Simulation summary

Calculations on Na2ScSbS4 [#10] with DFT-HSE06 yield a calculated smallest direct gap of 2.253 eV.
Calculations on C2N2S2Se [#62] with HSE06+D3(BJ) yield a calculated smallest direct gap of 3.596 eV and a hole mass (harmonic mean over directions) of 2.114 m_e.
With DFT-HSE06, we obtain for chalcopyrite CdSnP2 [I-42d] (+2% biaxial strain in the (100) plane, other dimensions held) a calculated smallest direct gap of 1.018 eV, a hole mass (harmonic mean over directions) of 0.166 m_e, an energy relative to the unstrained cell of 8.234 meV/atom and a mean in-plane stress, positive in tension of 2.667 GPa. In the lab, unstrained CdSnP2 (chalcopyrite, I-42d) shows a band gap of 1.17 eV (298 K, direct).
With DFT-HSE06, we obtain for CsGaTe2 [#40] a calculated smallest direct gap of 2.340 eV.
With PBEsol+D3, we obtain for Cs3Ag2I [#123] ([100] axis strained uniaxially by -1.5%) a calculated smallest direct gap of 1.127 eV.
Calculations on Cd5Mg3S7Te [#8] with DFT-HSE06 yield a calculated smallest direct gap of 2.379 eV and a median energy of the optical transitions of 7.109 eV.
With DFT-HSE06, we obtain for In4Al3Sb7 [#160] ((0001) in-plane biaxial strain of +1.5%) a calculated smallest direct gap of 0.783 eV, an energy relative to the unstrained cell of 4.783 meV/atom and a mean in-plane stress, positive in tension of 1.520 GPa.
With DFT-r2SCAN, we obtain for InGa5B2P8 [#160] ([0001] axis strained uniaxially by +0.8%) a calculated smallest direct gap of 0.258 eV.
Calculations on Ca2Al2O5 [Ima2] (at 8 GPa) with DFT-PBEsol yield a calculated smallest direct gap of 3.796 eV.
With TASK, we obtain for CsPdO6I [#149] a calculated smallest direct gap of 2.071 eV.
Calculations on LaPb2TaO6 [#87] (P = 6 GPa) with mTASK yield a calculated smallest direct gap of 3.277 eV.
Calculations on PbTi2SnO6 [#225] (P = 8 GPa) with DFT-r2SCAN yield a calculated smallest direct gap of 1.491 eV.